Simulation summary

Within DFT (PBEsol), the (100) face of alpha-ThSi2-type LaSi2 (6.4 Å thick) is found to have a mean distance to the nearest neighbour of 2.584 Å, a distance between the film's outermost nuclei of 4.335 Å and a shortest distance between two atoms of 2.338 Å.
A sheet of ordered GaTe0.5Se0.5 (P6_3mc) (1L) was studied in r²SCAN+D3(BJ), where its mean distance to the nearest neighbour equals 2.497 Å, its height between the outermost atoms equals 4.836 Å and its lattice constant a equals 3.919 Å.
The (11-20) face of AgAlO2 (P6_3/mmc) (7.2 Å thick) was studied in DFT (PBEsol), where its mean distance to the nearest neighbour equals 1.890 Å, its distance between the film's outermost nuclei equals 5.886 Å and its shortest distance between two atoms equals 1.770 Å.
Within DFT (PBEsol), the (010) face of CoNiCu (Imm2) (7.0 Å thick) is found to have a mean distance to the nearest neighbour of 2.408 Å, a distance between the film's outermost nuclei of 5.322 Å and a shortest distance between two atoms of 2.376 Å.
A sheet of ordered Mg0.5Zn0.5Br2 (C2/m) (1L) was studied in PBE+D3(BJ), where its mean distance to the nearest neighbour equals 2.644 Å, its height between the outermost atoms equals 3.034 Å, its lattice constant a equals 3.778 Å and its lattice constant b equals 6.548 Å.
The (010) face of ordered Ga0.4Al0.6 (C2/m) (7.4 Å thick) was studied in DFT (PBE), where its mean distance to the nearest neighbour equals 2.799 Å, its distance between the film's outermost nuclei equals 5.789 Å and its shortest distance between two atoms equals 2.762 Å.
Within DFT (PBEsol), the (11-20) surface of GeSi2C2Sn (P3m1) (3.5 Å film) is found to have a mean distance to the nearest neighbour of 1.937 Å, a distance between the film's outermost nuclei of 2.938 Å and a shortest distance between two atoms of 1.772 Å.
The (100) face of CoFe (C2/m) (12.7 Å thick) was studied in DFT (PBE), where its mean distance to the nearest neighbour equals 2.419 Å, its distance between the film's outermost nuclei equals 11.31 Å and its shortest distance between two atoms equals 2.377 Å.
The (11-20) face of ScNb (P-6m2) (4.6 Å thick) was studied in DFT (PBE), where its mean distance to the nearest neighbour equals 2.788 Å, its distance between the film's outermost nuclei equals 3.239 Å and its shortest distance between two atoms equals 2.486 Å.
Within DFT (PBEsol), the (110) face of RhPt (P4/mmm) (3.8 Å thick) is found to have a mean distance to the nearest neighbour of 2.624 Å, a distance between the film's outermost nuclei of 1.820 Å and a shortest distance between two atoms of 2.617 Å.
The (110) face of anatase TiO2 (I4_1/amd) (5.3 Å thick) was studied in DFT-LDA, where its mean distance to the nearest neighbour equals 1.803 Å, its distance between the film's outermost nuclei equals 4.317 Å and its shortest distance between two atoms equals 1.778 Å.
The (010) surface of CdP4 (P21/c) (7.7 Å film) was studied in DFT (PBEsol), where its mean distance to the nearest neighbour equals 2.295 Å, its distance between the film's outermost nuclei equals 6.841 Å and its shortest distance between two atoms equals 2.184 Å.
The (10-10) face of RhCo (R-3m) (3.8 Å thick) was studied in DFT (PBE), where its mean distance to the nearest neighbour equals 2.467 Å, its distance between the film's outermost nuclei equals 2.804 Å and its shortest distance between two atoms equals 2.365 Å.
Within DFT (PBE), the (11-20) face of Ag2GaSn (P-6m2) (8.1 Å thick) is found to have a mean distance to the nearest neighbour of 2.754 Å, a distance between the film's outermost nuclei of 6.561 Å and a shortest distance between two atoms of 2.653 Å.
The (110) face of MoCrAl (I4mm) (11.0 Å thick) was studied in DFT (PBE) (remark: doubtful), where its mean distance to the nearest neighbour equals 2.492 Å, its distance between the film's outermost nuclei equals 9.087 Å and its shortest distance between two atoms equals 2.387 Å.
The (100) surface of TiMoN (I-4m2) (8.5 Å film) was studied in DFT (PBE), where its mean distance to the nearest neighbour equals 2.051 Å, its distance between the film's outermost nuclei equals 6.894 Å and its shortest distance between two atoms equals 1.998 Å.